DFT (PBE) predicts that the (010) face of TiGeSi (space group Imm2) (5.2 Å film) has a surface energy γ of 1.57 J m-2.

PET-OMat-S (machine-learned potential) gives the (11-20) surface of CoNi2Si6 (space group P-3m1) (5.7 Å film) a surface energy γ of 1.44 J m-2.

Stillinger-Weber (force field) gives the (100) face of Cd2SSe (space group Pmn21) (8.4 Å film) a surface energy γ of 0.84 J m-2.

RPBE predicts that the (110) face of CsCl-type SiRu (space group Pm-3m) (8.2 Å film) (remark: doubtful: it includes the strain energy of another functional's geometry) has a surface energy γ of 1.35 J m-2.

r²SCAN+D3(BJ) gives the (110) face of CsCl-type LiAg (space group Pm-3m) (6.7 Å film) a surface energy γ of 0.99 J m-2.

MEAM (force field) predicts that the (100) face of Pd2Ni5 (space group C2/m) (8.0 Å film) has a surface energy γ of 1.95 J m-2.

DFT (PBE) gives the (11-20) surface of delafossite PdCoO2 (space group R-3m) (7.2 Å film) a surface energy γ of 1.47 J m-2.

optB88-vdW gives the (11-20) face of Sc3AlN4 (space group R-3m) (6.2 Å film) (remark: doubtful: it includes the strain energy of another functional's geometry) a surface energy γ of 2.72 J m-2.

EAM (force field) predicts that the (010) face of W3Ag2 (space group Fmmm) (6.7 Å film) has a surface energy γ of 1.77 J m-2.

Tersoff (force field) predicts that the (110) face of beta-gallium mononitride (4.9 Å film) has a surface energy γ of 2.15 J m-2.

MACE-MPA-0 (machine-learned potential) predicts that the (11-20) face of CdZnSSe (space group R3m) (6.1 Å film) has a surface energy γ of 0.26 J m-2.

PET-OMat-S (machine-learned potential) gives the (100) face of SrBiO2Cl (space group Cmcm) (5.7 Å film) a surface energy γ of 0.69 J m-2.

MACE-MPA-0 (machine-learned potential) predicts that the (110) face of Ru2Cu3Al5 (space group C2/m) (15.9 Å film) has a surface energy γ of 1.62 J m-2.

DFT (PBEsol) gives the (100) surface of SnSi2CGe2 (space group Imm2) (3.8 Å film) (remark: doubtful: it includes the strain energy of another functional's geometry) a surface energy γ of 0.89 J m-2.

DFT (PBEsol) gives the (001) face of Ru3Rh (space group Cmcm) (6.5 Å film) (remark: doubtful: it includes the strain energy of another functional's geometry) a surface energy γ of 2.91 J m-2.

MACE-MPA-0 (machine-learned potential) gives the (010) face of CoNiGeSi (space group Pmc21) (5.9 Å film) a surface energy γ of 1.93 J m-2.

DFT (PBEsol) gives the (010) surface of Ge2Sc2SeTe4 (space group Cm) (8.6 Å film) a surface energy γ of 0.29 J m-2.

DFT (PBE) gives the (100) face of Sn3Se2Te (space group Immm) (8.7 Å film) a surface energy γ of 0.14 J m-2.

SevenNet-0 (machine-learned potential) predicts that the (10-10) face of LiPt2Sn (space group P63/mmc) (11.7 Å film) has a surface energy γ of 1.04 J m-2.

DFT (PBE) gives the (11-20) surface of GaAl2Sb3 (space group P3m1) (4.4 Å film) a surface energy γ of 0.42 J m-2.

r²SCAN+rVV10 predicts that the (111) surface of L12 MnPt3 (space group Pm-3m) (6.7 Å film) (remark: doubtful: it includes the strain energy of another functional's geometry) has a surface energy γ of 2.15 J m-2.

DFT (PBEsol) predicts that the (001) face of vanadium(IV) oxide(R) (7.0 Å film) has a surface energy γ of 1.45 J m-2.

DFT (LDA) gives the (111) face of CaF2-type cobalt disilicide (12.3 Å film) (remark: doubtful: it includes the strain energy of another functional's geometry) a surface energy γ of 1.87 J m-2.

DFT (PBEsol) gives the (100) face of TaNbAsP (space group Imm2) (8.4 Å film) a surface energy γ of 2.71 J m-2.